Simulation summary

- Sc5InN6 [P2/m]: DFT (PBEsol) average volume per atom 11.4 Å^3/atom
- rock-salt AgF [Fm-3m], +2.4% uniaxial strain along [001], other dimensions held: DFT (PBEsol) ⟨vF⟩ 2.277 10⁵ m/s